Computed values

When ordered Ti₂Mg₀.₅Cd₀.₅ in Cmmm, no. 65 is calculated with WC (remark: doubtful: it includes the strain energy of another functional's geometry), the energy of mixing from Ti2Mg and Ti2Cd in the I4/mmm structure is -29.58 meV/atom.